[r²SCAN-D4/SMD//B3LYP-D4] aqueous Ga-N scission with HBr as the etching species (Ga(OH)₂(H₂O)-NHGa(OH)₂(H₂O) cluster for GaN), explicit solvation by 3 extra waters, 1 molar etchant in preassociated form, bond from metal to entering group formed first (remark: this method missed its lab check; includes the metal's uptake of water; the metal may hold too few waters; forms with a further bridge, which can be much lower, were left out): free energy of the pre-reaction complex with respect to the isolated reactants at 25 °C = -36.6 kJ mol⁻¹, free energy of the Ga–Br bond-forming transition state TS1 relative to the isolated reactants at 25 °C = -22.8 kJ mol⁻¹